YAlCO (space group P63mc)
functional: r2SCAN+D3(BJ)
mean atomic volume: 13 Å^3/atom